Calculated properties

| crystal | symmetry | system | functional | average volume per atom [Å³/atom] |
|---|---|---|---|---|
| Nb5Mn | #123 | under uniaxial strain of +1% in the [100] direction | GGA-PBEsol | 16.3 |